Cu2TiTe2 in P-3m1 / HSE06+D3 / maximum local magnetic moment 1.60 μ_B / net magnetization 0.00 T / magnetic energy difference ΔE = E_other − EFM (lowest-energy other order) -8 meV per magnetic atom
Mn2TaV3Sb2Te4 in P-3m1 / r2SCAN+rVV10 / maximum local magnetic moment 4.19 μ_B / net magnetization 0.25 T / absolute DOS spin polarization at EF 49 % / magnetic energy difference ΔE = E_other − EFM (lowest-energy other order) -91 meV per magnetic atom